Computed values

formula	space group	system	method	result
Sc3MgC	Pm-3m, No. 221	(310)-oriented surface	LDA	γ_surf 1.54 J m⁻²
Sr2Zn2As3	C2/m, No. 12	(010)-oriented surface, atoms: as cut	r²SCAN+rVV10	ionization energy (IE) calculated with a semilocal XC functional 3.75 eV; electron affinity at the semilocal level 3.40 eV
ZrNiAl	P-62m, No. 189	-	r2SCAN	volume per atom 15.8 A^3/atom
Sc8C2N3	C2/m, No. 12	(001)-oriented surface	r2SCAN	γ_surf 1.79 J m⁻²
CaSiF6	Fm-3m	interstitial Ag	r2SCAN	binding energy (BE) of one additional Ag atom -3.31 eV; ΔV on adding one Ag atom 9.0 Å³; change in total magnetization of the cell upon insertion of one Ag atom 1 μB
Al2VO5	Cmcm, No. 63	-	HSE06	theoretical lowest direct bandgap 2.27 eV
MnGaAl2	P42/mnm, No. 136	-	r2SCAN	formation enthalpy -0.14 eV per atom
BiGaSe3	Ama2, No. 40	neutral vacant Se site	r²SCAN+D4	change in net magnetic moment per vacancy 0.00 μB